Simulation summary

Formula & Space group & System & Functional & Result \\
\hline
InBaSb & Pnma & - & DFT (PBEsol) & lowest zone-centre optic mode frequency (negative when imaginary) 24.78 cm-1 \\
body-centered cubic Nb & - & Lu_{Nb} center, substitution level 1/32 & DFT (PBEsol) & cell parameter a 3.285 Å; average nearest-neighbor distance at the 8-coordinate dopant site 2.927 Å; atomic volume change ΔΩ/Ω_0 1.122 % \\
Ga5InAs4Sb2 & Pmm2 & Ge_{Ga} center (site 3 of 5), substitution level 1/10 & DFT (r2SCAN) & energy of substitution 1.37 eV \\
CrTiHf2C4 & C2/m & (010) slab, 7.8 Å slab & hybrid DFT (HSE06) & net magnetic moment μ 0.15 Bohr magnetons per atom \\